{"compound": "orthorhombic zirconium molybdate", "system": "uniaxial [001] strain of -1%", "method": "DFT (PBEsol)", "calculated direct band gap [eV]": 3.317}